Computed values

Compound & Space group & Case & Method & Combined contribution of all hafnium atoms to the net spin magnetisation [electrons] & Combined contribution of all oxygen atoms to the net spin magnetisation [electrons] & Combined contribution of all osmium atoms to the net spin magnetisation [electrons] \\
\hline
monoclinic HfO2 & P21/c & Os on Hf's site, charge +1, spin 3/2, about C1 symmetry & PBEsol on HSE06 geometries & 0.09 & 0.99 & 1.92 \\